First-principles data

## Ni<sub>3</sub>Al (Pm-3m), vacancies created by randomly removing Al atoms, 12% of Al sites or 2.9 defects per 100 total sites, initial magnetic moments parallel
DFT (PBEsol) results
typical spacing from one aluminum atom to the closest other aluminum atom: 3.47 Å
typical distance d(Al–Ni) to the closest Ni atom: 2.46 Å
typical spacing from one nickel atom to the closest other nickel atom: 2.47 Å